DFT results

Q: What does r2SCAN meta-GGA give for La2Ag5Zn5 (Pmmm)?
A: The states at the Fermi level is 0.51 per eV per atom.

Q: What does r2SCAN meta-GGA give for SrAu3 (Pmmm)?
A: The states at the Fermi level is 0.24 per eV per atom.

Q: What does r2SCAN meta-GGA give for Y4AgZn3 (R-3m)?
A: The states at the Fermi level is 0.76 per eV per atom.

Q: What does r2SCAN meta-GGA give for Ti2AlB2 (P4/mbm)?
A: The states at the Fermi level is 0.32 per eV per atom.